1. dissociation of adsorbed HCOOH into adsorbed CHOH and O on Ir(111) with 1.9 preadsorbed Cp ligands per nm², surface cell area 1.61 nm²: rev-vdW-DF2 (remark: the layer has a lower arrangement that the search missed) O-C distance in the transition state (breaking bond) 2.05 Å, magnitude of the transition state's imaginary frequency (rigid slab) 338 cm-1, net Bader charge on the adsorbate in the transition state -0.64 e, zero-point correction to the forward barrier -0.03 eV